Simulation summary

MnP-type PtSi, -3.6% biaxial strain in the (001) plane
functional: LDA
calculated bandgap: 0.0 eV
lab value: unstrained PtSi (B31, Pnma): band gap = 0 eV (a metal, no gap)

Cd2 Pb1 S3 in Cmmm
functional: PBEsol
average DOS within approximately ±0.2 eV of the Fermi level: 0.125 states/eV per atom

Co3 Ru3 Ta1 W1 in P4mm, +0.75% biaxial strain in the (001) plane
functional: PBEsol+SOC
average DOS within approximately ±0.2 eV of the Fermi level: 0.917 states/eV per atom

Al1 O6 Ru1 Ti2 in R3
functional: PBEsol
remark: doubtful: the average over energy may be far from the value at the Fermi level itself, and can even change the other way
average DOS within approximately ±0.2 eV of the Fermi level: 0.475 states/eV per atom

C1 Si3 in P-4m2, at 3 GPa
functional: PBE
a: 3.411 Å
c-axis length: 4.996 Å
mass density: 2.750 g/cm³
mean NN distance: 2.051 Å
distance from silicon to the closest atom in its first coordination shell: 1.978 Å
maximum distance from Si to its first-shell neighbors: 2.268 Å

hcp Pt in P63/mmc
functional: PBEsol
average DOS within approximately ±0.2 eV of the Fermi level: 1.891 states/eV per atom
⟨v_F⟩: 3.745 10⁵ m/s

As2 Ba1 Co1 Cu1 in I-4m2, -1% biaxial strain in the (001) plane
functional: PBE
lattice strain perpendicular to the (001) planes: 1.420 %

B2 PdAl
functional: PBEsol
cell volume per atom: 14 Å³ per atom

Mg2GeSnO6 in Cc, +1.5% biaxial strain in the (100) plane
functional: MACE-MPA-0 (machine-learned potential)
cell volume per atom: 13 Å³ per atom

C1 N1 V2 in R-3m
functional: PBE
average DOS within approximately ±0.2 eV of the Fermi level: 0.564 states/eV per atom
⟨v_F⟩: 3.783 10⁵ m/s

zinc-blende GaBi in F-43m
functional: WC
average DOS within approximately ±0.2 eV of the Fermi level: 0.112 states/eV per atom

Al2 Cs2 O3 S1 in R-3m
functional: PBE
cell volume per atom: 21 Å³ per atom